Calculated properties

Crystal	Symmetry	Case	Functional	Remark	κ_lat(200 K) [W/m-K]	κ_lat(400 K) [W/m-K]	κ_lat(600 K) [W/m-K]
beta-SiC	-	chromium on the carbon site (Cr_C), defect charge +1, 2S = 3, off-center Cr (vacancy-interstitial-like geometry), n_def = 1×10²⁰ cm⁻³, phonon-carrier scattering not included	r²SCAN + T-matrix and Boltzmann transport	this method missed its lab check on dopants that give free carriers; the defect's scattering is probably a little low; leaves out scattering by the defect's spin or reorientation; may not be converged in the phonon mesh	258	147	108
wurtzite AlN	P63mc	K on Al's site, charge -2, no free-carrier scattering, 1e20 defects/cm³, averaged over directions	PBEsol (partly with r²SCAN force constants) + T-matrix and Boltzmann transport	the same calculation in r2SCAN missed its lab check on dopants that give free carriers; the defect's scattering is probably a little low	153	89.7	65.9
C	Fd-3m, no. 227	iron in an interstitial position (Fe_i), charge state -1, 1 unpaired electron, free-carrier scattering neglected, defect concentration 1 × 10²⁰ cm⁻³	r²SCAN + T-matrix and Boltzmann transport	this method missed its lab check on dopants that give free carriers; leaves out scattering by the defect's spin or reorientation; rough, as its spin state depends on the k-points	336	257	257